DFT results

* La8MgGa2 in Immm: DFT-r2SCAN states at the Fermi level per eV per atom of its element (La 5d) 1.23, states at the Fermi level per eV per atom of its element (La 4f) 0.14, states at the Fermi level per eV per atom of its element (Ga 4s) 0.055, states at the Fermi level per eV per atom of its element (Ga 4p) 0.47
* Al₇V₈ in P4₂/mnm: DFT-r2SCAN resistivity times mean free path along worst axis 42.9 ×10⁻¹⁶ Ω m²
* Cs3PbCe3Te8 in R-3m: r2SCAN+rVV10 nearest neighbours (Ce–Te) 3.10 Å, nearest neighbours (Pb–Te) 3.26 Å, nearest neighbours (Cs–Te) 3.79 Å
* Sr4Ni in Pm-3m: DFT-r2SCAN colour CIELAB (L*) 84, colour CIELAB (a*) -3, colour CIELAB (b*) 8, colour CIELAB (C*) 9
* MnSn2 in I4/mcm: DFT-r2SCAN resistivity times mean free path along worst axis 39.9 ×10⁻¹⁶ Ω m²
* BiPdTi₄ in C2/m: DFT-r2SCAN net magnetic moment 0.1 μB/atom
* BiCuPtSe₃ in P2₁2₁2₁: r2SCAN shifted to the HSE06 gap refractive index at 589 nm (along a) 4.51, refractive index at 589 nm (along b) 4.63, refractive index at 589 nm (along c) 4.78
* Ba2NiAgN in P4/mmm: DFT-r2SCAN quadrupole coupling size (Ni) 8.50 MHz, highest NQR line (Ni) 4.25 MHz, field gradient Vzz (Ag) -5.25 ×10²¹ V/m², field gradient's asymmetry (Ag) 0.00, field gradient Vzz (N) -2.45 ×10²¹ V/m², field gradient's asymmetry (N) 0.00
* NbRu₃Y₂ in Cmmm: DFT-r2SCAN mean Bader charge (Y) 1.53 e, mean Bader charge (Nb) 1.18 e, mean Bader charge (Ru) -1.41 e
* Co2ZrAl in Fm-3m: DFT-r2SCAN formation energy -0.5 eV/atom
* Ca₄P in Pm3̄m: r2SCAN+rVV10 permittivity at 633 nm (ε1) 0.05, permittivity at 633 nm (ε2) 5.6
* MoNb₄S₁₀ in R3m: r2SCAN+rVV10 spin polarisation of current 21 %